Computed values

formula & symmetry & system & method & remark & result \\
\hline
clean cobalt (0001) surface & - & reaction MoO2Cl2 → MoO2Cl* + Cl* at a full inhibitor layer of aniline (bound by aniline → C6H6N* + ½ H2; 2.0 per nm²), less one molecule per cell,, 1.47 nm² surface unit cell, gas-phase pressure of 10 Pa & transition-state theory on rev-vdW-DF2//r2SCAN+rVV10 & not checked against measurements; from a constrained structure, not a true saddle; the product can fall back, so it assumes a further step that takes 1 s; with estimated vibrations & log10 of the net rate per site in s⁻¹, ignoring competing reactions (250 °C) 0.5; log10 of the net rate per site in s⁻¹, ignoring competing reactions (400 °C) 0.4; log10 of the net rate per site in s⁻¹, ignoring competing reactions (550 °C) 0.3 \\
monoclinic HfO2 & P21/c, no. 14 & Ni_Hf, charge -1, spin 1/2, about C1 symmetry, nucleus: O with 1 Ni at 1.86 Å and 2 Hf at 2.06 to 2.11 Å, 1.86 Å from the atom with the most spin & PBEsol on HSE06 geometries & the ground state is unsure & isotropic ¹⁷O hyperfine coupling a -5.45 MHz; axial ¹⁷O hyperfine coupling b (A∥ = a + 2b) 1.26 MHz; quadrupole coupling eQVzz/h of ¹⁷O -5.91 MHz; net spin on the atom (in its Voronoi cell) -0.008 electrons \\
Si(110) terminated by one H atom per outermost Si atom & - & reaction Si-H* + HfCl4 → Si-HfCl3* + HCl (ligand exchange on a hydrogen-ended surface), periodic surface cell, 1.25 nm² & HSE06-D3(BJ)//r2SCAN+rVV10 & not checked against measurements & activation barrier (from the adsorbed state) 1.98 eV; transition-state energy (relative to the separated reactants) 1.45 eV; reverse barrier (from the adsorbed products) 0.37 eV; overall barrier (largest rise from any state to a later one, desorption included) 1.98 eV \\
clean Ge(001)-2×1, strained by +1.5% in its plane & - & reaction BH3(g) → BH2* + H* (dissociative adsorption) at the two atoms of one dimer (bare Ge and bare Ge), 2.64 nm² cell & r2SCAN+rVV10 & other bonds change too & zero-point correction to the reaction energy (from the separated reactants to the product) 0.06 eV \\